Calculated properties

## lanthanum nickel gallium antimonide La$_{2}$Ni$_{4}$GaSb$_{3}$ (P$\bar{4}$m2)
r2SCAN results
electronic DOS at the Fermi energy: 0.47 per eV per atom

## Y3HfCo8 (R3m)
r2SCAN results
electronic DOS at the Fermi energy: 0.73 per eV per atom

## La2Nb2O5S2 (I4/mmm)
r2SCAN results
electronic DOS at the Fermi energy: 0.19 per eV per atom

## yttrium iridium silicide Y$_{4}$IrSi$_{3}$ (Pmm2)
r2SCAN results
electronic DOS at the Fermi energy: 0.61 per eV per atom